DFT results

When the reaction O-HfCl3* + H2O2 → O-HfCl2(OOH)* + HCl (co-reactant's ligand exchange; following O-H* + HfCl4 → O-HfCl3* + HCl; the grafted Hf is bonded to one O and one OH of the surface) on α-cristobalite SiO2(101) with 4.9 single silanols per nm² (1.63 nm² cell) is calculated with transition-state theory on HSE06-D3(BJ)//r2SCAN+rVV10 (remark: r2SCAN+rVV10 missed its lab check on barriers; the products lie above the transition state), the log10 of the reaction rate per free site in s⁻¹ from the gas at 1 Torr and 100 °C is 0.7, the log10 of the reaction rate per free site in s⁻¹ from the gas at 1 Torr and 200 °C is 0.6, the log10 of the reaction rate per free site in s⁻¹ from the gas at 1 Torr and 300 °C is 0.5, the log10 of the reaction rate per free site in s⁻¹ from the gas at 1 Torr and 400 °C is 0.4, the log10 of the rate constant in s⁻¹ from the adsorbed state at 100 °C is 1.6 and the log10 of the rate constant in s⁻¹ from the adsorbed state at 200 °C is 3.7. We ran r2SCAN+rVV10 on initially bare NiAl(110), after adsorbing 13.0 H per nm² (0.92 nm² cell) (remark: from a provisional projection) and found that its mean ICOHP of the intact Al–Ni back bonds before modification, for surface Al bonded to 1 H of the added atoms is -1.42 eV and its mean ICOHP per intact Al–Ni back bond in the modified surface, surface Al carrying 1 added H is -1.29 eV. When AlF₃ on Ru(0001) is calculated with optB88-vdW//rev-vdW-DF2 (remark: the same calculation in rev-vdW-DF2 missed its lab check on binding energies), the ΔG_ads (harmonic approximation, 200 °C, 10 Pa) is -0.35 eV, the ΔG_ads (harmonic approximation, 300 °C, 10 Pa) is -0.11 eV and the ΔG_ads (harmonic approximation, 400 °C, 10 Pa) is 0.14 eV. We ran PBEsol ΔSCF on r2SCAN+rVV10 geometries on an F atom (in C5HF6O2, which has no bond to the surface; bonded to C; one of 6 alike) of reacted hexafluoroacetylacetone (enol) (split into C5HF6O2 (with no bond to the surface) and H (on N)) on amorphous Si3N4 with 4.3 NH2 and 4.3 NH per nm² (coverage 0.86 per nm²) (remark: its lab check passed, but had no case like this; one small patch, and a learned potential made the glass; the surface is metastable, as it has a lower form; other products may be lower) and found that its binding energy Eb of the fluorine 1s level with respect to the vacuum level of the surface without adsorbates (calibrated to one measured line) is 692.08 eV. We ran ωB97M-V//ωB97X-D3(BJ) on cleavage of free SnCl₂(NH₃)⁺ into SnCl(NH₃) and Cl with the charge retained on the Cl fragment (remark: not checked against measurements) and found that its D(0 K) is 8.40 eV. When the gas-phase dissociative electron attachment e⁻ + ZnH(OMe) → ZnH⁻ + OCH3 is calculated with r2SCAN-D4//ωB97X-D3(BJ) (remark: not checked against measurements), the thermochemical reaction threshold ΔE(0 K) is 2.75 eV. When the reaction MoO₂I₂(g) + e⁻ → MoOI₂⁻(g) + O(g) is calculated with B2GP-PLYP-D3(BJ)//ωB97X-D3(BJ) (remark: not checked against measurements), the thermochemical reaction threshold ΔE(0 K) is 4.17 eV. We ran LAK on r2SCAN geometries on an O atom (bonded to 1 Ga and 3 Zn at 1.86 to 2.08 Å) in amorphous phase of In-Ga-Zn-O with 1:1:4 cation stoichiometry (defect-free, melt-quenched sample 4) (remark: such values missed their lab check; a learned potential made the glass) and found that its nuclear quadrupole coupling constant C_Q of ¹⁷O is -2.74 MHz. We ran DFT (LDA) on (Lu, Nb)-codoped t-ZrO₂ (P42/nmc) with dopants on 3.12% and 3.12% of cation sites, respectively (unstressed, disorder represented by a single Zr₃₀LuNbO₆₄ quasirandom cell) (remark: not checked against measurements) and found that its min(apc, bpc, cpc) is 5.032 Å, its intermediate pseudo-cubic cell parameter is 5.037 Å and its largest pseudocubic lattice parameter is 5.110 Å. When gaseous B(vinyl) (name: vinylboron) is calculated with binary-encounter-Bethe (BEB) theory on Hartree-Fock orbitals with an ωB97M-V threshold (remark: not checked against measurements), the ⟨σ_ion v⟩ for Maxwellian electrons at kT_e = 2 eV is 3.9e-16 m³/s, the ⟨σ_ion v⟩ for Maxwellian electrons at kT_e = 3 eV is 2.4e-15 m³/s, the ⟨σ_ion v⟩ for Maxwellian electrons at kT_e = 5 eV is 1.3e-14 m³/s and the ⟨σ_ion v⟩ for Maxwellian electrons at kT_e = 10 eV is 5.6e-14 m³/s. When missing O atom near the interface of amorphous SiO₂ with amorphous InGaZnO₄ (5.9 Å into the amorphous SiO2 from interface 2, total charge 0, reaction: Si-Si + HF → Si-F + H-Si) is calculated with HISS (remark: one path at one site in one model; not checked against measurements), the ETS − EFS is 2.24 eV. We ran RPBE//rev-vdW-DF2 on SiF3I adsorbed on Si-terminated tetragonal MoSi2(112) (remark: the same calculation in rev-vdW-DF2 missed its lab check) and found that its binding energy to the surface (negative if bound) is 0.15 eV and its ΔE_form (ref. HF(g), SiH₄(g), HI(g), H₂(g)) is -3.83 eV. We ran DFT (r2SCAN) on an In atom (bonded to 4 O; to 6 O without the defect; 2.63 Å from the defect) at an O vacancy (charge 0; the missing O was bonded to 1 In and 2 Ga; nearest metals Ga at 1.4 Å, Ga at 1.6 Å, In at 2.6 Å, In at 3.8 Å and In at 3.9 Å) in amorphous In-Ga mixed oxide with a molar In-to-Ga ratio of 1:1 (remark: not checked against measurements; a learned potential made the glass; with the core hole its sign may differ) and found that its initial-state In 1s core-level binding energy shift relative to the In average in the defect-free film is 0.35 eV and its In 1s binding energy shift without final-state effects, relative to the same atom in the absence of the defect is 0.38 eV. We ran r2SCAN+rVV10 on 3-atom Cu cluster on H-passivated Si(110) with one H per surface Si atom (energetically preferred 3D or upright adsorption geometry) and found that its shortest Cu-Cu internuclear distance in the cluster is 2.29 Å, its shortest distance to a surface H atom is 1.58 Å, its Q_Bader of the cluster is 0.08 e, its cluster net spin magnetic moment from Hirshfeld analysis is 0.4 μ_B and its energy to detach the cluster from the support with its shape held frozen (positive if bound) is 2.59 eV. We ran DFT (r2SCAN) on an In atom (neighbours O at 2.04, 2.05, 2.12 and 2.34 Å; nearest metal Ga at 3.15 Å; 2.19 Å from the defect) at an O vacancy (charge +1; the missing O was bonded to 2 In and 2 Ga; nearest metals Ga at 1.8 Å, Ga at 1.9 Å, In at 2.2 Å, In at 2.4 Å and Ga at 3.5 Å) in amorphous phase of In-Ga-Zn-O with 3:2:1 cation stoichiometry (remark: a learned potential made the glass; this form is never the stable one in HSE06) and found that its s-projected atomic spin population (PAW sphere) is -0.001 electrons, its p spin population ρp inside the atom's PAW sphere is 0.000 electrons and its on-site d spin population (PAW sphere) is 0.002 electrons. When the gas-phase reaction BiMe3 → BiMe2 + Me is calculated with a collision-limit estimate on PBE0-D3(BJ) (remark: not checked against measurements), the upper bound on log10(k∞/s⁻¹) at 200 °C is -5.0, the upper bound on log10(k∞/s⁻¹) at 300 °C is -0.9 and the upper bound on log10(k∞/s⁻¹) at 400 °C is 1.9.